r2SCAN+rVV10 run on RbZnUTe3 [P21/m] finished: absolute value of the nuclear quadrupole coupling constant of zinc = 5.48 MHz, frequency of the uppermost Zn NQR line = 1.64 MHz
r2SCAN+rVV10 run on sodium lithium vanadium selenide (NaLi2VSe4) [I-42m, tetragonal] finished: absolute value of the nuclear quadrupole coupling constant of lithium = 0.070 MHz, frequency of the uppermost Li NQR line = 0.035 MHz, vanadium electric field gradient (Vzz) = 0.10 ×10²¹ V/m², ηQ(V) = 0.00, absolute value of the nuclear quadrupole coupling constant of vanadium = 0.125 MHz, frequency of the uppermost V NQR line = 0.027 MHz
r²SCAN run on K2ZnSi2O6 [C222_1, orthorhombic] finished: absolute value of the nuclear quadrupole coupling constant of zinc = 7.95 MHz, frequency of the uppermost Zn NQR line = 2.34 MHz, silicon electric field gradient (Vzz) = -3.22 ×10²¹ V/m², ηQ(Si) = 0.43
r2SCAN+U run on copper magnesium zinc oxide (CuMg30ZnO32) [P4/mmm, tetragonal] finished: absolute value of the nuclear quadrupole coupling constant of zinc = 12.6 MHz, frequency of the uppermost Zn NQR line = 3.79 MHz
r2SCAN+U run on Sr2CoSbO6 [P2_1/c, monoclinic] finished: absolute value of the nuclear quadrupole coupling constant of cobalt = 140 MHz, frequency of the uppermost Co NQR line = 29.9 MHz, antimony electric field gradient (Vzz) = 7.81 ×10²¹ V/m², ηQ(Sb) = 0.06, absolute value of the nuclear quadrupole coupling constant of antimony = 103 MHz, frequency of the uppermost Sb NQR line = 30.7 MHz
r²SCAN run on Ba-Sc-Pd compound BaSc2Pd9 [R-3m, rhombohedral] finished: absolute value of the nuclear quadrupole coupling constant of scandium = 2.66 MHz, frequency of the uppermost Sc NQR line = 0.570 MHz
r²SCAN run on BiSc2NbO8 [Cmmm] finished: absolute value of the nuclear quadrupole coupling constant of scandium = 12.5 MHz, frequency of the uppermost Sc NQR line = 2.67 MHz, niobium electric field gradient (Vzz) = 11.5 ×10²¹ V/m², ηQ(Nb) = 0.66, absolute value of the nuclear quadrupole coupling constant of niobium = 89.0 MHz, frequency of the uppermost Nb NQR line = 14.3 MHz
r²SCAN run on strontium hafnium sulfide (SrHfS3) [C2/m, monoclinic] finished: absolute value of the nuclear quadrupole coupling constant of hafnium = 514 MHz, frequency of the uppermost Hf NQR line = 102 MHz